Computed values

LAK gives InGaO3 (Cmc21, orthorhombic) ((010) plane strained biaxially by +1%) a conduction-band effective mass of 0.26 mₑ.
SevenNet-l3i5 (machine-learned potential) predicts that Ti5Fe (C2/m, monoclinic) (remark: without LO-TO splitting) has a maximum zone-center phonon frequency (no LO-TO splitting) of 265 1/cm.